DFT results

At the DFT (r2SCAN) level, interstitial C in BaGdO2 [R-3m] (remark: with one O atom pushed out of its site) shows a V(host + one C atom) − V(host) of 15.5 Å^3.
At the r2SCAN+rVV10 level, an interstitial carbon atom in GeAsTe₂ [#123] shows a V(host + one C atom) − V(host) of 65.4 Å^3 and a ΔM_tot of the cell on adding one C atom of 0.00 Bohr magnetons.
According to DFT (r2SCAN), an interstitial carbon atom in In₂AlN₃ [#36] has a V(host + one C atom) − V(host) of 15.3 Å^3 and a ΔM_tot of the cell on adding one C atom of 1.93 Bohr magnetons.
According to DFT (r2SCAN), an interstitial carbon atom in NiGe₆₄ [#166] has a V(host + one C atom) − V(host) of 15.3 Å^3 and a ΔM_tot of the cell on adding one C atom of 0.00 Bohr magnetons.
At the DFT (r2SCAN) level, an interstitial carbon atom in Hf₂BBi [#194] shows a V(host + one C atom) − V(host) of 11.8 Å^3 and a ΔM_tot of the cell on adding one C atom of 0.00 Bohr magnetons.
At the r2SCAN+rVV10 level, interstitial C in Zn4TeSe3 [R3m] shows a V(host + one C atom) − V(host) of 7.0 Å^3 and a ΔM_tot of the cell on adding one C atom of 0.00 Bohr magnetons.
At the DFT (r2SCAN) level, an interstitial carbon atom in La₂ZnO₄ [#62] shows a V(host + one C atom) − V(host) of 5.4 Å^3 and a ΔM_tot of the cell on adding one C atom of 0.00 Bohr magnetons.
At the DFT (r2SCAN) level, an interstitial carbon atom in beta-cadmium diphosphide [#96] shows a V(host + one C atom) − V(host) of 9.6 Å^3 and a ΔM_tot of the cell on adding one C atom of 0.00 Bohr magnetons.
At the DFT (r2SCAN) level, an interstitial carbon atom in Ta₃Al₂N [#213] shows a V(host + one C atom) − V(host) of 10.4 Å^3 and a ΔM_tot of the cell on adding one C atom of 0.00 Bohr magnetons.